monoclinic hafnium oxide, (S_O + Ti_Hf) complex, charge +1, spin 1/2, on the O site with 3 Hf at a mean 2.08 Å, about C1 symmetry, nucleus: O with 4 Hf at 2.15 to 2.26 Å, 2.89 Å from the atom with the most spin; HSE (remark: this charge is never the stable one); Fermi contact hyperfine coupling a_iso of ¹⁷O -12.0 MHz; anisotropic part b of the ¹⁷O hyperfine interaction (A∥ = a_iso + 2b) -5.72 MHz; C_Q(¹⁷O) -0.60 MHz; η 0.21; spin density integrated over the atom's Voronoi cell 0.038 electrons; local s-channel spin population (PAW-sphere projection) 0.002 electrons
silicon–carbon bond rupture by HF together with a second HF in water for the Si(OSiH3)2(OH)–CH3 cluster representing a low-k organosilicate, 3 further explicit waters, etchant at 1 mol/L, its parts already together, associative path; LC-ωPBE-D3(BJ)/SMD//B3LYP-D4 (remark: this method missed its lab check; the change with temperature is unreliable); lg(k/s⁻¹) per bond from Eyring theory at 80 °C and c(preassociated etchant) = 1 mol/L -15.2
solid Y(hfac)3(C4H6N2)2 (C4H6N2 has SMILES Cn1ccnc1), molecular crystal, space group C2/c, 2 formula units per primitive cell, hypothetical packing copied from the Dy analogue, an ordered model of a disordered crystal; rev-vdW-DF2; ρ 1.791 g cm⁻³; lattice parameter along the unique axis 10.628 Å; frequency of the lowest optical mode at the Γ point 14 cm-1
Ga-vacancy defect near the interface of a pseudomorphically strained Al0.5Ga0.5N epilayer on GaN(0001), 4.1 Å into the Al0.5Ga0.5N from interface 1, the Ga face, (0001), of GaN against Al0.5Ga0.5N, at a site bonded to 4 N, Fermi level at the VBM of GaN, against α-Ga; HSE (remark: one site in one model; a broken-symmetry spin state; a hybrid's energy for a metal is a doubtful reference; not checked against measurements); formation energy, charge state +1 7.16 eV
tetragonal zirconium silicate (I4_1/amd, No. 141), O-vacancy-assisted migration of O-site Cl, path: the lowest for long-range travel, charge +1; DD-r²SCAN (remark: not checked against measurements); activation energy for migration 4.43 eV; migration volume ΔV_m = ∂E_m/∂P -0.4 Å³; strain derivative of the migration barrier for biaxial strain in the (001) plane (tensile positive) -27 meV/%; minimum strain derivative of the migration barrier over orientations, uniaxial stress along [100] (tensile strain positive) -145 meV/%; maximum strain derivative of the migration barrier over orientations, uniaxial stress along [100] (tensile strain positive) 119 meV/%
amorphous In-Ga-Zn oxide (In:Ga:Zn = 2:1:1), hydroxyl's O at interstitial H (charge -1; with two electrons trapped on metals); HSE06 on r²SCAN geometries (remark: such values missed their lab check; a learned potential made the glass; most sites may ionize in a larger cell; some sites aren't minima in HSE06; most sites include a lasting rearrangement of the glass; most sites are probably less stable than at charge +1); mean ¹⁷O abs(C_Q), 4 sites bonded to 1 In, 1 Ga and 1 Zn 5.63 MHz; mean magnitude of the ¹⁷O quadrupolar coupling constant C_Q over the 4 sites coordinated by 1 In and 2 Zn 4.58 MHz
uncoated rutile-phase SnO2(110), ordered monolayer of the thiol C11H22S (R-SH → RS* + H*, R = undec-10-enyl, H* on a surface anion), 4.66 molecules per nm², 2 per cell; BEEF-vdW on rev-vdW-DF2 geometries (remark: this kind of calculation missed its lab check; sensitive to the slab's thickness; such changes were mostly too negative; may be far off, as the layer closes the slab's gap); vacuum level shift ΔE_vac on coating, excluding band bending -2.20 eV
gas-phase dissociation MnEt(CO)5 → MnEt(CO)4 + CO; B2GP-PLYP-D3(BJ)//ωB97X-D3(BJ) (remark: not checked against measurements); energy required to break the bond at T = 0 K 1.07 eV